First-principles data

Te3SeO8 (Pm)
functional: RS-DDH
strong optical absorption onset E_onset at 10 μm⁻¹: 5.407 eV
spectral reflectance at 589 nm: 12.37 %
index of refraction n for 589 nm light: 2.085
extinction coefficient at 589 nm: 0.000
index of refraction n for 193 nm light: 2.906
extinction coefficient at 193 nm: 1.024

Ga2Li2SeS3 (C2)
functional: PBEsol
strong optical absorption onset E_onset at 10 μm⁻¹: 3.351 eV
spectral reflectance at 589 nm: 19.93 %
index of refraction n for 589 nm light: 2.613
extinction coefficient at 589 nm: 0.000
index of refraction n for 193 nm light: 2.272
extinction coefficient at 193 nm: 1.780